{"formula": "CoNi7", "sg": "Fm-3m", "xc": "MEAM (force field)", "enthalpy of mixing ΔH_mix with respect to pure Fm-3m nickel and Fm-3m cobalt [meV/atom]": -4.787, "νH": 0.292, "polycrystalline P-wave velocity [km s⁻¹]": 6.000, "transverse wave speed cT in a polycrystalline solid [km s⁻¹]": 3.252, "elastic Debye temperature θD [K]": 486.5}